Simulation summary

With GGA-PBEsol, we obtain for MgSnAs2 [R3m] (-1.5% uniaxial strain along [0001]) a lattice constant a of 4.300 Å, a lattice constant c of 20.45 Å, a density of 4.454 g/cm³, a mean distance to the nearest neighbour of 2.571 Å, a shortest distance from Sn to its first shell of neighbours of 2.536 Å and a longest distance from Sn to its first shell of neighbours of 2.718 Å.